OH-terminated α-Al2O3(0001) with a bridging-OH coverage of 15.3 per nm², reaction O-H* + Ir(acac)3 → O-Ir(acac)2* + Hacac (first ligand exchange), A = 1.37 nm² per surface cell | r2SCAN+rVV10 (remark: this method missed its lab check on barriers; a higher saddle may lie on the way) | overall energy barrier including desorption (largest rise from any state to a later one) 2.94 eV
gaseous N,N-dimethylpropylamine (NMe2Pr), C atom (bonded to 2 H, N and C), in the isolated-molecule limit | PBEsol ΔSCF on r2SCAN+rVV10 geometries | carbon 1s ionisation energy referred to the vacuum level and calibrated against one measured line 291.10 eV | XPS chemical shift of C 1s vs. C bonded to 4 H in CH4(g) 0.26 eV
Si(111) capped by a monolayer of H, one on each topmost Si, etch step (*Si)SiCl3 → *SiCl + SiCl2(g) (SiCl2 leaving), surface area of 1.15 nm² per cell | transition-state theory on ωB97M-V//r2SCAN+rVV10 with a CCSD(T) cluster correction (remark: r2SCAN+rVV10 missed its lab check on barriers) | log10 of the rate constant for crossing the barrier (in s⁻¹) at 25 °C -21.3 | log10 of the rate constant for crossing the barrier (in s⁻¹) at 250 °C -6.5 | log10 of the rate constant for crossing the barrier (in s⁻¹) at 600 °C 1.4
*CH3C(C)CHC(C)CH3 + *O → *CH3C(C)CHC(C)CH2 + *OH on Ru(0001) | harmonic transition-state theory on optB88-vdW//rev-vdW-DF2 (remark: the same calculation in rev-vdW-DF2 missed its lab check on barriers; the barrier may be too low, as DFT didn't follow the whole path) | log10 of the forward rate coefficient in s⁻¹ per surface site at 200 °C, for unit coverages of the reactants -3.0 | log10 of the forward rate coefficient in s⁻¹ per surface site at 300 °C, for unit coverages of the reactants -0.2 | log10 of the forward rate coefficient in s⁻¹ per surface site at 400 °C, for unit coverages of the reactants 1.8 | log10(k_rev/s⁻¹) at 300 °C, per site at unit coverages 7.5
antipolar o-ZrO2 (Pbca) with Sn substituted at 25% of the cation sites, fully relaxed Zr24Sn8O64 supercell, one special quasi-random structure | PBEsol (remark: not checked against measurements) | pseudocubic short-axis length 5.022 angstrom | median of the three pseudocubic lattice parameters 5.074 angstrom | max(apc, bpc, cpc) 5.237 angstrom
NF3 adsorbed on a free sheet of graphene, coverage 0.77 per nm², intact | rev-vdW-DF2//r2SCAN+rVV10 (remark: not checked against measurements) | E_ads (negative for stable adsorption) -0.16 eV
elementary step BH2* + * → BH* + H* on Rh(111) | optB88-vdW//rev-vdW-DF2 (remark: the same calculation in rev-vdW-DF2 missed its lab check) | reaction barrier measured from the adsorbed reactant 0.01 eV
third saddle point along the reaction path for Si–O bond rupture by H2SO4 in water-solvated SiF3-OSiH3 (cluster model for SiO2), 3 further explicit waters, etchant at 1 mol/L, its parts already together, associative path; at this point: Si-O breaks | B3LYP-D4/C-PCM | Si–O_LG distance (LG: leaving group) 2.310 angstrom | magnitude of the imaginary wavenumber 136 cm-1
hydroxylated m-HfO2(-111) with terminal and bridging OH coverages of 2.3 and 2.3 nm⁻², C atom (bonded to O and Co, and to O of the surface) of intact adsorbed CoCp(CO)2, surface coverage 0.76 nm⁻² | r2SCAN ΔSCF on r2SCAN+rVV10 geometries (remark: not checked against measurements; a bond of the surface opens) | initial-state part of the C 1s shift (relative to C bonded to O and Co in gaseous CoCp(CO)2) 1.17 eV
reaction 4 AlH3(N(CH3)3)(g) + NiCp(NO)(g) → NiAl3(s) + AlCp(g) + 4 N(CH3)3(g) + 7/2 H2(g) + NH3(g) + H2O(g) | ωB97M(2) with measured sublimation enthalpies and rev-vdW-DF2's formation energy of the solid (remark: the same calculation in ωB97M-V missed its lab check) | enthalpy of reaction at 298 K -3.07 eV
Ta substitutional at the Mo site of freestanding single-layer 2H-MoSe2 | r2SCAN+rVV10 (remark: a lower bound, as the guest's own compounds aren't counted; not checked against measurements) | E_f (q = 0, Mo-rich, μ_Ta = μ(bcc Ta)) -0.30 eV | E_f (q = 0, Se-rich, μ_Ta = μ(bcc Ta)) -2.34 eV
bare β-Si3N4(0001), Cl atom (bonded to Zr) of intact adsorbed ZrCl4, coverage 0.67 per nm² | PBEsol ΔSCF on r2SCAN+rVV10 geometries (remark: not checked against measurements; the surface is metastable, as it has a lower form) | chemical shift ΔEb of the chlorine 2p3/2 binding energy relative to chlorine bonded to zirconium in ZrCl4 vapour -2.18 eV
addition reaction MoO2Cl2 + Si2H6 → MoO(SiH3O)(SiH3)Cl2 in the gas phase | ωB97M-V//ωB97X-D3(BJ) | Eckart κ(T) for the highest transition state at T = 100 °C 1 | Eckart κ(T) for the highest transition state at T = 200 °C 1 | Eckart κ(T) for the highest transition state at T = 300 °C 1 | Eckart κ(T) for the highest transition state at T = 400 °C 1
intermediate of the gas-phase ligand exchange Ir(acac)(CO)2 + SiH2I2 → IrI(CO)2 + SiH2IOC(CH3)(CHC(CH3)(O)), singlet, with both the old and the new bonds; acac: acetylacetonate | PBE0-D3(BJ)//ωB97X-D3(BJ) (remark: not checked against measurements) | relative enthalpy at 298 K (vs. separated reactants) 60.4 kJ/mol
[Al(HP2O7)(OH)(H2O)3]⁻ dissolved in water, octahedral, singlet, ligand bound by 2 phosphoryl O, protonated at phosphoryl O; ligand, in any protonation state: pyrophosphate | B3LYP-D4/C-PCM with 12 explicit outer waters | dav(Al–O_phosphoryl) 1.901 angstrom | average aluminum–hydroxide bond distance 1.882 angstrom | average Al–Ow bond distance 1.931 angstrom | hydrogen-bond number NHB (donor: solute, acceptor: outer waters) 4 | number of hydrogen bonds accepted from outer-sphere water molecules 9
uncovered (110) face of tungsten, surface W atom (bonded to 10 W, and to C and O of the adsorbate; 0.1 Å above the adsorbate-free surface's top heavy atom) beside intact adsorbed acetone, surface coverage 0.88 nm⁻² | r2SCAN ΔSCF on r2SCAN+rVV10 geometries (remark: its lab check passed, but had no case like this) | W 4f7/2 binding energy (referenced to the Fermi level, calibrated to one measured line) 31.32 eV | W 4f7/2 chemical shift referenced to the substrate's own W 4f7/2 line -0.07 eV | W 4f7/2 core-level shift excluding final-state screening, relative to the same line of the substrate 0.07 eV | W 4f7/2 core-level shift from the substrate line (final-state part only) -0.14 eV
perovskite-type SrTiO3 incorporating 1 Al on the Ti sublattice and 1 H in the interstices per 8 formula units, most stable configuration found, fully relaxed, P1 symmetry, pseudocubic a ≤ b ≤ c, clamped single-domain values at 0 K | LDA (remark: the same calculation in r2SCAN+rVV10 missed its lab check; functionals disagree over twofold along one direction; the cell is polar, so this may be a frozen ferroelectric's response; omits the quantum motion that keeps real SrTiO3 non-polar) | avg. static dielectric constant κ 150 | total (electronic + ionic) dielectric constant along a 96.9 | static relative permittivity along the b axis 143 | static permittivity parallel to the c axis 211
α-cristobalite SiO2 (101) with silanol number αOH = 4.9 nm⁻² (single silanols), C atom (in C4H11O2Si; bonded to 2 H, C and Si) of the adsorbed product of the step O-Si(nPr)(OMe)2* + H2O → O-Si(nPr)(OH)(OMe)* + MeOH (earlier: Si(nPr)(OMe)3 binds at O-H and loses OMe as MeOH), surface coverage 0.61 nm⁻² | r2SCAN+rVV10 (remark: the product may have lower forms) | bonded C–H distance 1.10 angstrom | carbon–carbon bond length 1.54 angstrom | bonded C–Si distance 1.85 angstrom | Δz above the uppermost heavy atom of the adsorbate-free surface 2.3 angstrom
gaseous SnMe2I2, name: diiododimethyltin | binary-encounter-Bethe (BEB) theory on Hartree-Fock orbitals with an ωB97M-V threshold (remark: not checked against measurements) | peak electron-impact TICS 19.9 Å² | electron energy E_max at peak ionization cross section 58 eV
low-density a-InGaZnO4 model with ρ = 4.75 g·cm⁻³, O atom (bonded to 2 In and 1 Zn; 3.75 Å from the defect) at an O vacancy (charge +2; the missing O was bonded to 2 In and 1 Ga; nearest metals In at 2.2 Å, Ga at 2.3 Å, Zn at 2.8 Å and In at 3.3 Å) | r2SCAN (remark: not checked against measurements; a learned potential made the glass; includes a lasting rearrangement of the glass; without the cell's charged background, about 0.2 eV higher per unit of positive charge; with the core hole its sign may differ) | initial-state ΔBE(O 1s) vs. the O mean in the defect-free film 0.50 eV | O 1s BE shift (initial state only, same atom, defective minus pristine) 0.45 eV
reaction Mo(EtCp)2* → Mo(EtCp)* + (EtCp)* on Mo(110) | rev-vdW-DF2 (remark: this method puts whole depositions too far uphill) | ΔE_rxn (species adsorbed separately) 0.01 eV
bilayer of α-In2Se3-type Ga2S3 (fourfold side down) in AbBcA BaAcB stacking, atomic planes listed from the bottom, A/B/C for anions and a/b/c for cations | optB86b-vdW (remark: not checked against measurements; sensitive to the choice of valence shells) | vertical distance between the nearest atomic planes of adjacent layers 3.099 angstrom
H_i defect in amorphous In-Ga-Zn oxide, cation ratio In:Ga:Zn = 10:1:1, average over sites, Fermi energy at the conduction band bottom, with respect to ½H2 | HSE06 (remark: a learned potential made the glass; not checked against measurements; some of its traps are shallow in r2SCAN, and may ionise in a larger cell) | E_f (q = -1) 0.96 eV
amorphous phase of In-Ga-Zn-O with 2:1:3 cation stoichiometry, O atom (bonded to 2 In and 1 Ga; 3.92 Å from the defect) at interstitial H (charge -1; as a hydroxyl; nearest metals Zn at 2.4 Å, Ga at 2.5 Å, In at 2.7 Å, In at 2.7 Å and In at 2.7 Å) | HSE06 on r2SCAN geometries (remark: such values missed their lab check; a learned potential made the glass; metals trap two of the electrons, and in HSE06 such forms are almost never as stable as charge +1; includes a lasting rearrangement of the glass) | ¹⁷O NMR quadrupolar coupling parameter C_Q 4.91 MHz